We ran r²SCAN+D3(BJ) on CuAgGa2Br8 [C2] (at 6 GPa) (remark: without LO-TO splitting) and found that its highest optical phonon frequency at Γ is 295 cm-1.
When CoPt8 [I4/mmm] (+0.75% biaxial strain in the (001) plane) is calculated with SevenNet-0 (machine-learned potential) (remark: without LO-TO splitting), the highest optical phonon frequency at Γ is 142 cm-1.
When Ti2Ir [I4/mmm] is calculated with HISS+SOC (remark: without LO-TO splitting), the highest optical phonon frequency at Γ is 410 cm-1.
When Au3Cu5 [Cmmm] (-1.2% biaxial strain in the (001) plane) is calculated with MACE-MPA-0 (machine-learned potential) (remark: without LO-TO splitting), the highest optical phonon frequency at Γ is 201 cm-1.